First-principles data

MS-PBEl gives Zr₅RuAl₄ in P4/mmm (remark: doubtful: it includes the strain energy of another functional's geometry) an energy of formation of -0.5 eV per atom.
r2SCAN meta-GGA gives PtAlSn in F-43m (remark: doubtful) a density of states within about 0.4 eV of the Fermi level of 0.356 states/eV per atom.